Calculated properties

a fit to the RPA's screening (on r2SCAN's bands) run on Y3TaO7 (C2221) finished: screening parameter = 1.42 Å⁻¹
a fit to the RPA's screening (on r2SCAN's bands) run on Ga₄SnSb₂Se (I4̄2m) finished: screening parameter = 1.15 Å⁻¹
a fit to the RPA's screening (on r2SCAN's bands) run on Pb₂YSbO₆ (C2/c) finished: screening parameter = 1.36 Å⁻¹
a fit to the RPA's screening (on r2SCAN's bands) run on CuBe₂GaS₄ (I4̄) finished: screening parameter = 1.32 Å⁻¹
a fit to the RPA's screening (on r2SCAN's bands) run on chalcopyrite CuGaSe₂ (I4̄2d) finished: screening parameter = 1.23 Å⁻¹
a fit to the RPA's screening (on r2SCAN's bands) run on K₂PdTe₂ (Immm) finished: screening parameter = 1.12 Å⁻¹
a fit to the RPA's screening (on r2SCAN's bands) run on Tm₂Te₄O₁₁ (C2/c) finished: screening parameter = 1.38 Å⁻¹
a fit to the RPA's screening (on r2SCAN's bands) run on stannite Cu₂CdSiTe₄ (I4̄2m) finished: screening parameter = 1.18 Å⁻¹
a fit to the RPA's screening (on r2SCAN's bands) run on cubic CdF₂ finished: screening parameter = 1.47 Å⁻¹
a fit to the RPA's screening (on r2SCAN's bands) run on alpha-SrSiO₃ (C2/c) finished: screening parameter = 1.38 Å⁻¹
a fit to the RPA's screening (on r2SCAN's bands) run on Rb₂S₅ (P2₁2₁2₁) finished: screening parameter = 1.22 Å⁻¹
a fit to the RPA's screening (on r2SCAN's bands) run on MgHg₂Se₃ (Imm2) finished: screening parameter = 1.14 Å⁻¹
a fit to the RPA's screening (on r2SCAN's bands) run on CaB₂C₆ (Amm2) finished: screening parameter = 1.25 Å⁻¹
a fit to the RPA's screening (on r2SCAN's bands) run on AgGa₅S₈ (P4̄2m) finished: screening parameter = 1.25 Å⁻¹
a fit to the RPA's screening (on r2SCAN's bands) run on phoenicochroite (Pb₂CrO₅) finished: screening parameter = 1.28 Å⁻¹
a fit to the RPA's screening (on r2SCAN's bands) run on rocksalt BaO (Fm3̄m) finished: screening parameter = 1.34 Å⁻¹
a fit to the RPA's screening (on r2SCAN's bands) run on LaSnSbO6 (P312) finished: screening parameter = 1.40 Å⁻¹
a fit to the RPA's screening (on r2SCAN's bands) run on PbGeO3 (R-3) finished: screening parameter = 1.24 Å⁻¹
a fit to the RPA's screening (on r2SCAN's bands) run on Na₃AlAs₂ (Ibam) finished: screening parameter = 1.05 Å⁻¹
a fit to the RPA's screening (on r2SCAN's bands) run on BiZrO₄ (P1̄) finished: screening parameter = 1.37 Å⁻¹
a fit to the RPA's screening (on r2SCAN's bands) run on AlSb finished: screening parameter = 1.12 Å⁻¹
a fit to the RPA's screening (on r2SCAN's bands) run on breyite (CaSiO3) (P-1) finished: screening parameter = 1.43 Å⁻¹
a fit to the RPA's screening (on r2SCAN's bands) run on Ruddlesden–Popper Sr₃Zr₂O₇ (Cmc2₁) finished: screening parameter = 1.39 Å⁻¹
a fit to the RPA's screening (on r2SCAN's bands) run on ZnSiAsP (Cc) finished: screening parameter = 1.24 Å⁻¹
a fit to the RPA's screening (on r2SCAN's bands) run on InAl₂P₃ (Cc) finished: screening parameter = 1.21 Å⁻¹
a fit to the RPA's screening (on r2SCAN's bands) run on Lu₆WO₁₂ (R3̄) finished: screening parameter = 1.45 Å⁻¹
a fit to the RPA's screening (on r2SCAN's bands) run on thortveitite (Sc₂Si₂O₇) (C2/m) finished: screening parameter = 1.44 Å⁻¹
a fit to the RPA's screening (on r2SCAN's bands) run on K2AlF5 (P4/mmm) finished: screening parameter = 1.48 Å⁻¹
a fit to the RPA's screening (on r2SCAN's bands) run on CuGa₃As₂Te₂ (P4̄m2) finished: screening parameter = 1.19 Å⁻¹
a fit to the RPA's screening (on r2SCAN's bands) run on CsPbLaF₆ (Imm2) finished: screening parameter = 1.33 Å⁻¹
a fit to the RPA's screening (on r2SCAN's bands) run on garnet-type Ca₃Tm₂Ge₃O₁₂ finished: screening parameter = 1.40 Å⁻¹
a fit to the RPA's screening (on r2SCAN's bands) run on chalcopyrite MgGeAs₂ finished: screening parameter = 1.14 Å⁻¹